R-3 MgPdF6 (0001) with a P4_12_12 SiO2 (101) overlayer | r²SCAN+rVV10 | work of separation (WoS): 2.34 J/m² | shortest interfacial contact distance: 1.57 angstrom | interfacial dipole energy: 1.09 eV
I4/mmm Pt2Si(112) on F-43m BP(110) | r²SCAN+rVV10 (remark: this method failed a lab check: work of separation) | work of separation (WoS): 2.20 J/m²